{"formula": "InHgTlBr5Cl", "sg": "P1", "xc": "HSE06 hybrid DFT", "remark": "doubtful: it includes the strain energy of another functional's geometry", "ΔH_mix relative to TlHgInCl6 (P312) and TlHgInBr6 (P312) [meV per atom]": -2.962}
{"formula": "InHgTlBrCl5", "sg": "P1", "xc": "LAK", "remark": "doubtful: it includes the strain energy of another functional's geometry", "ΔH_mix relative to TlHgInCl6 (P312) and TlHgInBr6 (P312) [meV per atom]": -3.145}